Task: estimate the r²SCAN+rVV10 result for Be₅Te₃Se₂ (I4̄m2, No. 119).
Answer: V/N 20.2 Å^3/atom

Task: estimate the r²SCAN result for TaMn (Pm3̄m, No. 221).
Answer: V/N 14.1 Å^3/atom